Crystal; Space group; Theory; Result
BaSr12Ca5; C2/m; r²SCAN; calculated band gap 0.00 eV
CuSnGeTe3; P2_1/m, #11; r2SCAN+rVV10; resistivity–mean free path product along the worst axis 38.5 ×10⁻¹⁶ Ω m²